Computed values

According to transition-state theory on rev-vdW-DF2//r²SCAN+rVV10, MoOCl4 adsorbed on a full inhibitor layer of acetic acid (bound by AcOH + OH* → C2H3O2* + H2O; 3.4 per nm²) on a-SiO2 slab with 4.1 surface OH per nm² (cell footprint 1.45 nm²) (remark: not checked against measurements; one patch of a glass that a learned potential made; the slab has a lower form; with estimated vibrations) has an Arrhenius activation energy for molecular desorption (400 °C) of 0.90 eV, a log10 k_des (k_des in s⁻¹) for desorption of the intact molecule at 250 °C of 9.4, a log10 k_des (k_des in s⁻¹) for desorption of the intact molecule at 400 °C of 11.4 and a log10 k_des (k_des in s⁻¹) for desorption of the intact molecule at 550 °C of 12.6.